Computed values

compound & space group & theory & density of states within about 0.4 eV of the Fermi energy [states/eV per atom] & spin polarisation in the vicinity of the Fermi level [%] & maximum local spin moment [Bohr magnetons] & excess enthalpy over a mechanical mixture of Fmmm La$_{2}$Mn$_{5}$B$_{4}$ and Fmmm La$_{2}$Rh$_{5}$B$_{4}$ [meV atom⁻¹] \\
\hline
orthorhombic La$_{2}$Mn$_{4}$RhB$_{4}$ (lanthanum manganese rhodium boride) & Fmmm, orthorhombic & DFT-PBEsol & 0.682 & -21.65 & 1.899 & -21.62 \\